Calculated properties

| compound | case | method | Q_Bader of Cu (ground state) [e] | atoms-in-molecules (AIM) charge on Cu with the core vacancy present and its charge counted [e] |
|---|---|---|---|---|
| clean Cu(111) | surface Cu atom (bonded to 9 Cu, and to Cl of the adsorbate; 0.1 Å above the adsorbate-free surface's top heavy atom) beside intact adsorbed SiMe3Cl, coverage 1.14 per nm² | r2SCAN on r2SCAN+rVV10 geometries | 0.08 | 0.57 |